First-principles data

SrMg5Bi4 (#164)
functional: r²SCAN+rVV10
nearest-neighbour bond length d(Mg–Bi): 2.90 Å
nearest-neighbour bond length d(Sr–Bi): 3.40 Å

Hf3SiC2 (#194)
functional: DFT-r2SCAN
nearest-neighbour bond length d(Hf–C): 2.25 Å
nearest-neighbour bond length d(Hf–Si): 2.81 Å

Cs4Ag6S5 (#157)
functional: r²SCAN+rVV10
nearest-neighbour bond length d(Ag–S): 2.36 Å
nearest-neighbour bond length d(Cs–S): 3.44 Å

Na4Sc3VO8 (#166)
functional: r²SCAN+U
nearest-neighbour bond length d(V–O): 2.08 Å
nearest-neighbour bond length d(Sc–O): 2.11 Å
nearest-neighbour bond length d(Na–O): 2.39 Å

TiCoB (Pnma)
functional: DFT-r2SCAN
nearest-neighbour bond length d(Co–B): 2.07 Å
nearest-neighbour bond length d(Ti–B): 2.36 Å

BaSr7Mn2Ti6O24 (#38)
functional: r²SCAN+U
nearest-neighbour bond length d(Mn–O): 1.91 Å
nearest-neighbour bond length d(Ti–O): 1.93 Å
nearest-neighbour bond length d(Sr–O): 2.66 Å
nearest-neighbour bond length d(Ba–O): 2.78 Å

NaCdIn2(PO4)3 (#15)
functional: DFT-r2SCAN
nearest-neighbour bond length d(P–O): 1.52 Å
nearest-neighbour bond length d(In–O): 2.07 Å
nearest-neighbour bond length d(Cd–O): 2.29 Å
nearest-neighbour bond length d(Na–O): 2.35 Å

CoRhIr4 (#36)
functional: DFT-r2SCAN
shortest Ir–Ir distance: 2.64 Å
nearest-neighbour bond length d(Co–Ir): 2.66 Å
nearest-neighbour bond length d(Co–Rh): 2.66 Å

LaMg4Ge2 (#136)
functional: DFT-r2SCAN
nearest-neighbour bond length d(Mg–Ge): 2.77 Å
nearest-neighbour bond length d(La–Ge): 3.26 Å

Sr6Au3P (P21/c)
functional: DFT-r2SCAN
nearest-neighbour bond length d(Sr–P): 2.96 Å
nearest-neighbour bond length d(Sr–Au): 3.08 Å

Zr2Co4P3 (P-62m)
functional: DFT-r2SCAN
nearest-neighbour bond length d(Co–P): 2.11 Å
nearest-neighbour bond length d(Zr–P): 2.55 Å

NaAgCa2Br6 (R3)
functional: r²SCAN+rVV10
nearest-neighbour bond length d(Ag–Br): 2.81 Å
nearest-neighbour bond length d(Na–Br): 2.85 Å
nearest-neighbour bond length d(Ca–Br): 2.86 Å